First-principles data

Compound & Space group & System & Theory & Result & measured \\
\hline
InBPSb & R3m & - & DFT-PBE & density 5.171 g/cm³; mean distance to the nearest neighbour 2.208 Å; lattice constant a 3.953 Å; lattice constant c 19.81 Å; mean distance from the In site to its 3 nearest neighbours 2.514 Å & - \\
NiPd & R-3m & - & DFT-PBE & density 10.28 g/cm³; mean distance to the nearest neighbour 2.537 Å; lattice constant a 2.689 Å; lattice constant c 25.56 Å; mean distance from the Pd site to its 12 nearest neighbours 2.714 Å & - \\
Al4As3Sb & Amm2 & - & DFT-PBEsol & density 3.857 g/cm³; lattice constant a 4.106 Å; mean distance from the Al site to its 4 nearest neighbours 2.515 Å & - \\
Al2HfZrSi2 & P-3m1 & - & DFT-PBE & density 6.237 g/cm³; mean distance to the nearest neighbour 2.694 Å; lattice constant a 4.479 Å; lattice constant c 5.822 Å; mean distance from the Al site to its 3 nearest neighbours 2.586 Å & - \\
B20 RuSi & - & - & DFT-r2SCAN & density 8.219 g/cm³; mean distance to the nearest neighbour 2.380 Å; lattice constant a 4.708 Å; mean distance from the Ru site to its 7 nearest neighbours 2.530 Å & density = 8.3 g/cm³ (cubic, T^4), a = 4.703 Å (FeSi type) \\
InS & C2/m & - & PBE+D3(BJ) & density 5.332 g/cm³; mean distance to the nearest neighbour 2.549 Å; lattice constant a 11.65 Å; lattice constant b 3.962 Å; lattice constant c 4.245 Å; β of the conventional cell 111.0 ° & InS (Pnnm): density = 5.18 g/cm³ \\
VPt2Si3 & Pmc2_1 & - & DFT (LDA) & density 10.44 g/cm³; mean distance to the nearest neighbour 2.419 Å; lattice constant a 3.451 Å; lattice constant b 9.006 Å; lattice constant c 5.376 Å; mean distance from the V site to its 10 nearest neighbours 2.577 Å & - \\
cubic HfO2 & Fm-3m & - & DFT-PBEsol & density 11.05 g/cm³; mean distance to the nearest neighbour 2.174 Å; lattice constant a 5.021 Å; mean distance from the Hf site to its 8 nearest neighbours 2.174 Å & density = 10.3 g/cm³ (fluorite, high-temperature phase), a = 5.1 Å (CaF2 type (C1)) \\
Na2WO4 & Fd-3m & +2.4% biaxial strain in the (001) plane & DFT-PBE & density 4.775 g/cm³; mean distance to the nearest neighbour 1.975 Å; shortest distance from Na to its first shell of neighbours 2.392 Å; longest distance from Na to its first shell of neighbours 2.508 Å; strain normal to the (001) plane -1.498 % & - \\
Sr2ZrSnO6 & Pmm2 & - & DFT-PBEsol & density 5.795 g/cm³; mean distance to the nearest neighbour 2.186 Å; lattice constant a 4.107 Å; lattice constant b 8.155 Å; lattice constant c 4.117 Å; mean distance from the Sn site to its 5 nearest neighbours 2.038 Å & - \\
InGa2As3 & C222 & - & DFT-PBEsol & density 5.420 g/cm³; mean distance to the nearest neighbour 2.489 Å; lattice constant a 5.799 Å; lattice constant b 17.40 Å; lattice constant c 5.817 Å & - \\
CdI2 & R-3m & - & PBE+D3(BJ) & density 5.702 g/cm³; mean distance to the nearest neighbour 2.997 Å; lattice constant a 4.241 Å; lattice constant c 20.54 Å; mean distance from the I site to its 3 nearest neighbours 2.997 Å & CdI2 (α (C6), P-3m1): density = 5.67 g/cm³ \\
ScAlB2N4 & P3m1 & - & PBE+D3(BJ) & density 3.053 g/cm³; mean distance to the nearest neighbour 1.755 Å; lattice constant a 2.672 Å; lattice constant c 13.16 Å; mean distance from the Sc site to its 3 nearest neighbours 2.068 Å & - \\
Ti2HfCN2 & C2/m & - & DFT-PBEsol & density 8.450 g/cm³; mean distance to the nearest neighbour 2.133 Å; lattice constant a 5.321 Å; lattice constant b 9.227 Å; lattice constant c 5.332 Å; β of the conventional cell 109.3 ° & - \\
BiSbS3 & Cc & - & DFT-PBEsol & density 5.893 g/cm³; mean distance to the nearest neighbour 2.560 Å; lattice constant a 10.01 Å; lattice constant b 7.285 Å; lattice constant c 6.977 Å; β of the conventional cell 108.9 ° & - \\
PbTiCSe & P3m1 & - & rev-vdW-DF2 & density 6.935 g/cm³; mean distance to the nearest neighbour 2.235 Å; lattice constant a 3.319 Å; lattice constant c 8.685 Å; mean distance from the Ti site to its 3 nearest neighbours 2.001 Å & - \\